rev-vdW-DF2 gives ZrNbCN [P4/mmm] (remark: doubtful: it includes the strain energy of another functional's geometry) an E_f of -1.25 eV/atom. r2SCAN gives Li2VNbO6 [R-3] (remark: doubtful: it includes the strain energy of another functional's geometry) an E_f of -2.54 eV/atom. MACE-MPA-0 (machine-learned potential) gives Ba2TiNbO6 [P4/mmm] an E_f of -3.08 eV/atom. LAK gives Ge13Si3 [Cm] (remark: doubtful: it includes the strain energy of another functional's geometry) an E_f of 0.02 eV/atom. PET-OMat-S (machine-learned potential) gives ScV2N2I [P-6m2] an E_f of -0.76 eV/atom. PBE gives ZrNb2IrSi4 [Pm] (remark: doubtful: it includes the strain energy of another functional's geometry) an E_f of -0.53 eV/atom. TPSS predicts that PbIn2ZrO6 [R32] has an E_f of -1.83 eV/atom. PBEsol gives Na4Zn2CS2 [P4/mmm] (remark: doubtful: it includes the strain energy of another functional's geometry) an E_f of 0.01 eV/atom.